Simulation summary

CuAlSi2TeSe5 (space group P2, no. 3) by r2SCAN+rVV10 → density 4.62 g/cm³, energy above competing phases 42 meV/atom, cohesive energy 3.84 eV/atom